- Al4CoTi [Amm2, orthorhombic], neutral Al-on-Co antisite defect, 36-atom cell: r2SCAN+rVV10 density of states within about 0.4 eV of the Fermi energy 0.497 states/eV per atom
- BiNiF5 [C2/c, monoclinic], Bi-site Sn, 1 in 4: r2SCAN meta-GGA (remark: not the ground state) a-axis lattice constant 9.084 angstrom, unit-cell parameter b 6.593 angstrom, cell length c 7.645 angstrom, ⟨dNN⟩ (dopant site, 7-fold coordination) 2.233 angstrom, relative change in volume per atom -2.473 %
- Rh3Te8 [R-3, rhombohedral], Te-site I (4-fold site), 1 in 24: TPSS (remark: doubtful: it includes the strain energy of another functional's geometry) substitutional energy 0.86 eV
- Ni6ZnAl8 [R-3], Cd substituting for Al (11-fold site), 1 in 16: HSE06 hybrid DFT substitutional energy 1.57 eV
- GaScO3 [R3, rhombohedral], Sc-site Sn (site 1 of 2), 1 in 8: DFT (PBEsol) total spin moment ms of the cell 0.926 μB, maximum atom-resolved spin moment 0.162 μB
- (101)-oriented Al4Co5Ti surface [P4/mmm, tetragonal], 11.2 Å film: DFT (PBEsol) (remark: doubtful: the cells may be in different spin or electronic states, so their differences needn't come from the stated change) net spin moment 0.11 μ_B/atom
- (0001)-oriented Mo2Ta5 surface [R-3m, rhombohedral], 19.5 Å film: r2SCAN+SOC surface energy σ 3.50 J/m²
- HgSn2Pb2S5 [Cm, monoclinic]: PET-OMAD-S (machine-learned potential) arithmetic mean of the Voigt and Reuss shear moduli 19.78 GPa, Young's modulus E in the Hill approximation 50.59 GPa, Voigt-Reuss-Hill Poisson ratio ν_VRH 0.279, speed of sound (longitudinal, polycrystalline) 3.063 km s⁻¹, polycrystalline shear wave velocity 1.695 km s⁻¹, Debye characteristic temperature from elastic data 193.8 K
- (100)-oriented InAg8 surface [I4/mmm, tetragonal], 8.7 Å film: HSE06 hybrid DFT (remark: doubtful: it includes the strain energy of another functional's geometry) surface energy σ 0.90 J/m²
- Al3As2Sb [Pm, monoclinic]: DD-RSH-CAM calculated largest gap near EF 1.615 eV, calculated occupied-unoccupied gap 1.615 eV
- Mg3RhAg [Cmcm], neutral C interstitial, 30-atom cell: optB88-vdW density of states within about 0.4 eV of the Fermi energy 0.390 states/eV per atom
- GaNaBr4 [Pnma, orthorhombic], Br-site Se (site 1 of 3), 1 in 16: HSE06 hybrid DFT calculated largest gap near EF 2.094 eV, calculated occupied-unoccupied gap 1.783 eV, total spin moment ms of the cell 1 μB, maximum atom-resolved spin moment 0.554 μB
- WMoS4, neutral S-on-W antisite in a sheet, 24-atom cell: HSEsol valence band maximum below the vacuum level 5.88 eV
- Nb3Ta2Ge [Cmmm, orthorhombic]: r2SCAN meta-GGA density of states within about 0.4 eV of the Fermi energy 0.812 states/eV per atom, mixing energy relative to Nb5Ge and Ta5Ge in the Cmmm structure -2.009 meV atom⁻¹
- Sr3Cd2P4 [C2/m], (010) surface, 8.6 Å film: r2SCAN+D3(BJ)-ATM surface energy σ 0.99 J/m²
- Sn4RbCsBr10 [I422, tetragonal]: SevenNet-0+D3(BJ) (machine-learned potential) E_f -1.33 eV per atom